Computed values

sinoite (disilicon dinitride oxide), Ag on the Si site
functional: HSE06 hybrid DFT
remark: a charge may not be stable; the carriers may be the host's own; a further charge may be stable
q_min (lowest stable charge state): -5 e

reactant complex of the gas-phase protolysis Si(CH3)3(N(CH3)2) + CH3CH2OH → Si(CH3)3(OCH2CH3) + HN(CH3)2, total electron spin 0
functional: PBE0-D3(BJ)//ωB97X-D3(BJ)
remark: not checked against measurements
ΔH_298 with respect to the isolated reactants: -30.8 kJ mol⁻¹

single He atom inserted into amorphous Ta4N5, in one cell, at the most stable site, with nearby atoms N 2.39, N 2.48, N 2.50, N 2.51, N 2.52, Ta 2.57, Ta 2.93, Ta 2.96, Ta 3.08, Ta 3.24 Å away, without zero-point energy
functional: r2SCAN meta-GGA
remark: not checked against measurements; a learned potential made the glass
dissolution energy at the most stable site per atom, from He gas: 0.65 eV

CH2CHCHCO adsorbed on Al/Ru-terminated RuAl(110)
functional: rev-vdW-DF2
remark: this method missed its lab check
ΔE_ads (negative for stable adsorption): -2.82 eV
formation energy E_f with respect to gaseous CH4, H2O and H2: 3.60 eV

Ta(110) with 3.3 F/nm² on the terrace, etch step *TaOF + *F → TaOF2(g) (the Ta is an adatom, and takes F from the terrace), 1.23 nm² supercell
functional: r2SCAN+rVV10
remark: not checked against measurements; its electronic state is in doubt; the open-shell product is less sure
desorption energy (E_des) of the gas-phase product: 4.37 eV

ordered AlSb0.125As0.875 (space group F-43m), Co on the Al site, ordered-alloy host, Wyckoff position 16e, coordinated by 3 As and 1 Sb (mean bond length 2.49 Å)
functional: HSE06 hybrid DFT
remark: less sure for a partly filled d or f shell; this method missed its lab check
(0/-) thermodynamic transition level above the valence band edge: 0.49 eV
(0/-) thermodynamic transition level below the conduction band edge: 1.17 eV

gas-phase ion-pair formation e⁻ + ZrF3(NMe2) → ZrF3⁻ + NMe2⁺ (rearranged) + e⁻
functional: PBE0-D3(BJ)//ωB97X-D3(BJ)
remark: not checked against measurements
thermochemical threshold at 0 K: 8.75 eV

Si(100)-(2×1), with one F on each dimer atom, C atom (in C2H4; bonded to 2 H and C, and to Si of the surface; one of 2 alike) of reacted C2H4 (inserted into a surface Si-Si bond), coverage 0.85 per nm²
functional: PBEsol ΔSCF on r2SCAN+rVV10 geometries
remark: other products may be lower
EB(C 1s) (adsorbate-free surface E_vac = 0, calibrated to one experimental line): 290.44 eV

the reaction SiH2I* → SiH2* + I* on Si/Ti-terminated Ti5Si3(0001)
functional: rev-vdW-DF2
remark: this method missed its lab check; the program warned about an electronic state; a lower path, on which other bonds change too, may exist; a much lower path may exist; no saddle was found on the path
forward barrier on the proposed reaction coordinate, measured from the adsorbed reactant: 1.06 eV

periclase (magnesium oxide), Sc-Li pair (Sc(Mg)–Li(Mg)), charge 0, atom: O with 1 Sc at 2.06 Å, 4 Mg at 2.07 to 2.12 Å and 1 Li at 2.24 Å, 2.1 Å from the defect
functional: PBEsol ΔSCF on r2SCAN geometries
remark: such values missed their lab check
ΔEB(O 1s) relative to the perfect crystal: -0.02 eV

monoclinic hafnium oxide (space group P2_1/c), vacancy-N pair (v(O)–N(O)), O sites with 3 Hf ligands, mean bond length 2.08 Å, and 3 Hf ligands, mean bond length 2.08 Å, net spin moment 1 μB when the charge is +2 and 0 μB when it is +1, metastable geometry at charge +1
functional: HISS + one-dimensional multiphonon theory with HSE06 coupling
remark: one charge is never the lowest (negative U); the host also self-traps holes; such values missed their lab check badly, and real capture can be far faster
direct MPE hole capture cross section at room temperature (initial charge +1): 1.4e-20 cm²

adsorbed titanium cluster of 6 atoms on single-layer MoSe2, energetically best mounded or standing shape
functional: r2SCAN+rVV10
r_min(Ti-Ti) within the cluster: 2.32 Å
shortest interatomic distance to Se in the surface: 2.43 Å
overall charge state of the cluster from Bader charge analysis: 2.96 e
sum of the Hirshfeld spin moments of the cluster atoms: 0.8 μ_B
cluster/support interaction energy with the isolated cluster kept at its adsorbed geometry (positive for attraction): 6.59 eV

silicon vacancy close to the Si(001)/Al2O3 interface, 3.0 Å into the Si from interface 2, the lower (001) face of Si against Al2O3, at a site bonded to 4 Si
functional: HSE06 hybrid DFT
remark: one site in one model
net spin magnetic moment in charge state -3: 1 μ_B
shortest Si-Si distance across the vacancy in charge state -3: 3.15 Å
Hirshfeld spin moment of the Si atom carrying the most spin, charge state -3: 0.44 μ_B

H interstitial near the o-Hf0.5Zr0.5O2(100)/a-Al2O3 interface, 5.4 Å from interface 2 in a-Al2O3, bonded to 1 O for q = +1 and to 2 Al for q = -1
functional: HSE06 hybrid DFT
remark: one site in one model
net spin magnetic moment in charge state 0: 1 μ_B
atomic charge of H in the intrinsic atomic orbital basis, charge state 0: 0.08 e
Hirshfeld spin moment of the H atom carrying the most spin, charge state 0: 0.48 μ_B

the aqueous cleavage of the Si-Si bond of SiH(SiH3)2-SiH3 (a cluster model of silicon) by F⁻, 3 further explicit waters, etchant at 1 mol/L, associative path
functional: LC-ωPBE-D3(BJ)/SMD//B3LYP-D4
remark: this method missed its lab check
relative Gibbs energy of the pre-reactive complex (25 °C, separated reactants as zero): 34.4 kJ mol⁻¹
relative free energy ΔG of the adduct IM1 at 25 °C (separated reactants taken as zero): 70.4 kJ mol⁻¹
Gibbs energy of the 2nd intermediate with respect to the infinitely separated reactants at 25 °C (bond ruptured, new group attached to the centre): 131.0 kJ mol⁻¹
free energy of the third transition state (Si–O bond forming, hydrogen transfer) with respect to the isolated reactants at 25 °C: 131.1 kJ mol⁻¹
product-complex free energy at 25 °C, referenced to the free reactants: 2.5 kJ mol⁻¹

wet chemical oxidation of the Ge-Si bond in SiGe (cluster model GeH2(SiH3)-SiH3) by aqueous H2O2, 1 extra explicit H2O, 1 M etchant, multistep oxidation
functional: r2SCAN-D4/SMD//B3LYP-D4
remark: this method missed its lab check; ωB97M-V's barriers for Ge and SiGe are far above those from measured etch rates
Gibbs free energy of activation ΔG‡ at 25 °C for the greatest climb from the reactants or any previously reached minimum: 134.3 kJ mol⁻¹
log10 of the Eyring rate constant per bond (s⁻¹) at 25 °C and 1 M etchant: -10.7